Formula	System	Method	Remark	Mean bond distance of the stretching bonds [Å]
(101)-oriented alpha-cristobalite SiO₂ with 4.9 Q3 Si-OH surface sites per nm²	band of the Si-O stretch of OH bonded to Si (mixed with the motion of the slab's own bonds; the higher in wavenumber of 2 such; one mode per cell) at the reacting site after the step O-SiH2I* + H2O → O-SiH2(OH)* + HI (earlier: SiH2I2 binds at O-H and loses I as HI), cell area 1.6 nm²	PBEsol	the product may have lower forms	1.627
hydrogen-terminated Si(001) 2×1 surface	band of the Ge-H stretch of GeH2 bonded to two Si (the lower in wavenumber of 2 such; one mode per cell) at the reacting site before the step H* + H* → H2(g) (with one atom from each of two neighbouring top atoms that aren't dimerised (SiH-H and GeH-H); each site atom also has an outer H), cell area 2.4 nm²	PBEsol	-	1.549